Computed values

When CrNiSi in Pnma is calculated with DFT (r2SCAN), the partial DOS of Cr 3d states at EF per eV and Cr atom is 0.64, the partial DOS of Ni 3d states at EF per eV and Ni atom is 0.37 and the partial DOS of Si 3p states at EF per eV and Si atom is 0.24.
When Sr₂C₂I in P1̄ is calculated with r²SCAN+rVV10, the principal component of the electric field gradient at the iodine site is -4.05 ×10²¹ V/m², the I quadrupolar asymmetry parameter ηQ is 0.99, the magnitude of e²qQ/h at the I site is 67.4 MHz and the frequency of the uppermost I NQR line is 17.9 MHz.